Calculated properties

At the r2SCAN+rVV10 level, Ag(110) with an YScO3(001) overlayer (remark: an idealized interface; this method failed its lab check) shows a relaxed-ion A/C of the interface of -0.4 m²/F and an extra SiO₂-equivalent thickness with electronic and lattice screening of -0.1 Å. At the r2SCAN+rVV10 with HSE06 band edges level, the 1L-HfS2/As(0001) interface (remark: this method failed a lab check: a barrier's change between two contacts, against spectra) shows an electron barrier height of 0.241 eV and a hole barrier height of 1.813 eV. At the a dielectric-dependent hybrid with spin–orbit coupling level, KTaO3/KTa0.25Nb0.75O3 on KTa0.25Nb0.75O3(001) (remark: this method failed a lab check: barrier for electrons) shows a conduction band step from KTaO3 to KTa0.25Nb0.75O3 of -0.592 eV. According to r2SCAN with hybrid band edges, after melting in r2SCAN, SiGe covered by ZrO2 (remark: this method failed its lab check) has a conduction-edge offset (ZrO2 minus SiGe) of 1.351 eV and a valence-edge offset (barrier for holes from SiGe into ZrO2) of 3.216 eV. According to r2SCAN+rVV10, V2MoO8(010) with an As2O5(100) overlayer has an interfacial work of separation of 0.80 J/m^2, a shortest interatomic distance across the interface of 1.65 Å and an interfacial dipole of -0.58 eV. At the r2SCAN with HSE06 band edges level, a BeCu contact to Si(001) (remark: this method failed its lab check) shows an electron barrier height of 0.39 eV and a hole barrier height of 0.73 eV. According to r2SCAN with HSE06 band edges, the interface between Ta3Ga and HfO2 (remark: a learned potential made the glass; doubtful) has a hole barrier height of 3.97 eV. At the r2SCAN+rVV10 with HSE06 band edges level, a SiGe(110)/AlInP2(100) [zincblende (110)] stack, coincidence cell 3 (remark: this method missed its lab check) shows a valence band step from AlInP2 to SiGe of 0.97 eV and a conduction band step from AlInP2 to SiGe of -0.21 eV.